r2SCAN with HSE06 band edges gives P on Si's site in Si2ON2 (space group Cmc21) an ε(+/-) − E_v of 4.70 eV and an E_c − ε(+/-) of 1.91 eV. r²SCAN gives a pair made of a Mg substitutional on Al and an O-site vacancy in α-Al2O3 (space group R-3c) (remark: at or just beyond a band edge in HSE06) an ε(-/3-) − E_v of 7.65 eV. DD-RSH-CAM gives a B substitutional on O in HfO4Si (space group I41/amd) (remark: further charges may be stable) an ε(3+/+) − E_v of 4.93 eV, an E_c − ε(3+/+) of 3.99 eV, an ε(+/0) − E_v of 5.65 eV, an E_c − ε(+/0) of 3.27 eV, an ε(0/-) − E_v of 5.68 eV and an E_c − ε(0/-) of 3.24 eV. r2SCAN with HSE06 band edges predicts that an Al-site vacancy in Al3BC3 (space group P63cm) (site 6c at 0.35 0 0.89) (remark: further charges may be stable) has an ε(3+/-) − E_v of 0.68 eV, an E_c − ε(3+/-) of 1.90 eV, an ε(-/2-) − E_v of 1.14 eV, an E_c − ε(-/2-) of 1.43 eV, an ε(2-/3-) − E_v of 1.59 eV and an E_c − ε(2-/3-) of 0.99 eV.